DFT results

A P atom (bonded to 3 N, and to Cu of the surface) of intact adsorbed P(NMe2)3 on bare Cu(111) (coverage 1.14 per nm²) was studied in PBEsol ΔSCF on r²SCAN+rVV10 geometries (remark: its lab check passed, but had no case like this), where its P 2p3/2 binding energy (referenced to the Fermi level, calibrated to one measured line) equals 131.90 eV.